DFT results

Calculations on non-polar orthorhombic (Pbcn) HfO2 (clamped to the polar phase's (001) plane at -1% biaxial strain, in its own lowest orientation) with r2SCAN+rVV10 (remark: not checked against measurements) yield a shortest edge of the pseudocubic cell of 4.968 Å, a middle edge of the pseudocubic cell of 5.179 Å and a longest edge of the pseudocubic cell of 5.670 Å.
With r2SCAN+rVV10, we obtain for Gd,Ta co-doped antipolar orthorhombic Pbca HfO$_{2}$ with 6.25% Gd and 6.25% Ta on the cation sites (zero pressure, one Hf$_{28}$Gd$_{2}$Ta$_{2}$O$_{64}$ SQS) (remark: not checked against measurements) a shortest edge of the pseudocubic cell of 5.010 Å, a middle edge of the pseudocubic cell of 5.064 Å and a longest edge of the pseudocubic cell of 5.230 Å.
Calculations on Ge-doped monoclinic ZrO$_{2}$ (P21/c) with 6.25% of cation sites substituted (ε$_{xx}$ = ε$_{yy}$ = -2% referred to the polar phase's (001) plane, this phase's own lowest-energy orientation, one SQS realization, Zr$_{30}$Ge$_{2}$O$_{64}$) with r2SCAN+rVV10 (remark: not checked against measurements) yield a shortest edge of the pseudocubic cell of 4.941 Å, a middle edge of the pseudocubic cell of 5.190 Å and a longest edge of the pseudocubic cell of 5.364 Å.
Calculations on tetragonal HfO$_{2}$ (P42/nmc) doped with nitrogen on 3.12% of the anion sites, charge-balanced by oxygen vacancies on 1.56% of the O sites (in-plane lattice fixed to that of the (001)-oriented polar phase under +2% biaxial strain, own lowest-energy orientation, Hf$_{32}$O$_{61}$N$_{2}$ supercell) with r2SCAN+rVV10 (remark: not checked against measurements; the tetragonal cell is distorted, and is tetragonal only on average) yield a shortest edge of the pseudocubic cell of 5.021 Å, a middle edge of the pseudocubic cell of 5.120 Å and a longest edge of the pseudocubic cell of 5.332 Å.
Calculations on tetragonal ZrO$_{2}$ (P42/nmc) doped with nitrogen on 6.25% of the anion sites, charge-balanced by oxygen vacancies on 3.12% of the O sites (Zr$_{32}$O$_{58}$N$_{4}$ periodic cell, no epitaxial constraint, relaxed lattice) with r2SCAN+rVV10 (remark: not checked against measurements) yield a shortest edge of the pseudocubic cell of 5.082 Å, a middle edge of the pseudocubic cell of 5.094 Å and a longest edge of the pseudocubic cell of 5.161 Å.
Calculations on tetragonal HfO$_{2}$:La,Ta (P42/nmc, 6.25% La and 6.25% Ta relative to all cations) (zero pressure, one Hf$_{28}$La$_{2}$Ta$_{2}$O$_{64}$ SQS) with GGA-PBEsol (remark: not checked against measurements; the tetragonal cell is distorted, and is tetragonal only on average) yield a shortest edge of the pseudocubic cell of 5.100 Å, a middle edge of the pseudocubic cell of 5.105 Å and a longest edge of the pseudocubic cell of 5.184 Å.
Calculations on polar orthorhombic ZrO$_{2}$ (space group 29) with cation-site Sc at 6.25% and compensating O vacancies on 1.56% of the O sublattice (ε$_{xx}$ = ε$_{yy}$ = 0% referred to the polar phase's (111) plane, this phase's own lowest-energy orientation, one SQS realization, Zr$_{30}$Sc$_{2}$O$_{63}$) with r²SCAN (remark: not checked against measurements) yield a shortest edge of the pseudocubic cell of 5.076 Å, a middle edge of the pseudocubic cell of 5.106 Å and a longest edge of the pseudocubic cell of 5.274 Å.
Calculations on monoclinic (P21/c) HfO2 with Gd on 12.5% of the cation sites and Nb on 12.5% of the cation sites (stress-free, one quasi-random Hf24Gd4Nb4O64 cell) with r2SCAN+rVV10 (remark: not checked against measurements) yield a shortest edge of the pseudocubic cell of 5.114 Å, a middle edge of the pseudocubic cell of 5.228 Å and a longest edge of the pseudocubic cell of 5.269 Å.
Calculations on t-HfO$_{2}$:Er (P42/nmc) with 18.8% Er on the cation sublattice and 4.69% charge-compensating V_O on the O sublattice (zero pressure, one Hf$_{26}$Er$_{6}$O$_{61}$ SQS) with LDA (remark: not checked against measurements; the tetragonal cell is distorted, and is tetragonal only on average; nearer to cubic than to tetragonal) yield a shortest edge of the pseudocubic cell of 5.052 Å, a middle edge of the pseudocubic cell of 5.064 Å and a longest edge of the pseudocubic cell of 5.078 Å.
Calculations on polar orthorhombic HfO$_{2}$ (space group 29) with cation-site Sr at 3.12% and compensating O vacancies on 1.56% of the O sublattice (ε$_{xx}$ = ε$_{yy}$ = -1% referred to the polar phase's (001) plane, this phase's own lowest-energy orientation, one SQS realization, Hf$_{31}$SrO$_{63}$) with GGA-PBEsol (remark: not checked against measurements) yield a shortest edge of the pseudocubic cell of 4.973 Å, a middle edge of the pseudocubic cell of 5.099 Å and a longest edge of the pseudocubic cell of 5.188 Å.
With r2SCAN+rVV10, we obtain for antipolar o-HfO$_{2}$ (Pbca) doped with 6.25 cat.% La and with F on 3.12% of the anion sites (zero pressure, one Hf$_{30}$La$_{2}$O$_{62}$F$_{2}$ SQS) (remark: not checked against measurements) a shortest edge of the pseudocubic cell of 5.042 Å, a middle edge of the pseudocubic cell of 5.100 Å and a longest edge of the pseudocubic cell of 5.245 Å.
With GGA-PBEsol, we obtain for tetragonal P42/nmc Hf$_{0.5}$Zr$_{0.5}$O$_{2}$ with Ge substituting 9.38% of the cations (zero pressure, one Zr$_{15}$Hf$_{14}$Ge$_{3}$O$_{64}$ SQS) (remark: not checked against measurements) a shortest edge of the pseudocubic cell of 5.038 Å, a middle edge of the pseudocubic cell of 5.044 Å and a longest edge of the pseudocubic cell of 5.190 Å.
With r2SCAN+rVV10, we obtain for Ce-doped monoclinic Hf$_{0.5}$Zr$_{0.5}$O$_{2}$ (P21/c) with 6.25% of cation sites substituted (zero pressure, one Hf$_{15}$Zr$_{15}$Ce$_{2}$O$_{64}$ SQS) a shortest edge of the pseudocubic cell of 5.138 Å, a middle edge of the pseudocubic cell of 5.230 Å and a longest edge of the pseudocubic cell of 5.299 Å.
With r2SCAN+rVV10, we obtain for the antipolar Pbca phase of HfO$_{2}$ with 50% of the cations replaced by Zr, layer by layer, in adjacent cation planes normal to the b axis of the ferroelectric phase (Hf$_{16}$Zr$_{16}$O$_{64}$ periodic cell, no epitaxial constraint, relaxed lattice) a shortest edge of the pseudocubic cell of 5.013 Å, a middle edge of the pseudocubic cell of 5.065 Å and a longest edge of the pseudocubic cell of 5.239 Å.
With r²SCAN, we obtain for the non-polar Pbcn phase of Hf$_{0.5}$Zr$_{0.5}$O$_{2}$ with 12.5% of the cations replaced by Y and 12.5% by Ta (zero pressure, one Hf$_{12}$Zr$_{12}$Y$_{4}$Ta$_{4}$O$_{64}$ SQS) (remark: not checked against measurements) a shortest edge of the pseudocubic cell of 4.967 Å, a middle edge of the pseudocubic cell of 5.244 Å and a longest edge of the pseudocubic cell of 5.742 Å.
With r²SCAN, we obtain for Ti-doped monoclinic HfO$_{2}$ (P21/c) with 6.25% of cation sites substituted (ε$_{xx}$ = ε$_{yy}$ = -3% referred to the polar phase's (111) plane, this phase's own lowest-energy orientation, one SQS realization, Hf$_{30}$Ti$_{2}$O$_{64}$) (remark: not checked against measurements; the monoclinic phase is strongly distorted) a shortest edge of the pseudocubic cell of 5.008 Å, a middle edge of the pseudocubic cell of 5.126 Å and a longest edge of the pseudocubic cell of 5.335 Å.